First-principles data

Crystal  Symmetry  System  Method  Result  measured
tetragonal O3W  P4/ncc  under 2 GPa  HSE06@PBE  theoretical energy band gap 2.76 eV  O3W (P21/c) at ambient pressure: band gap = 2.7 eV (indirect)
Al2BiO6Sc  R3  +1.6% [1-100] uniaxial strain  PBE  conduction-band effective mass 0.64 mₑ  -